DFT results

CdGeO3 (C2/c) was studied in DFT-HSE06, where its ΔEf equals -1.5 eV atom⁻¹. AuCu4 (I4/m) was studied in DFT (LDA) (remark: doubtful: it includes the strain energy of another functional's geometry), where its ΔEf equals 0.0 eV atom⁻¹. TaPt2 (Cmcm) was studied in DFT-PBEsol, where its ΔEf equals -0.8 eV atom⁻¹. Within MACE-MPA-0 (machine-learned potential), RbSnCl2I (P-1) is found to have a ΔEf of -1.4 eV atom⁻¹.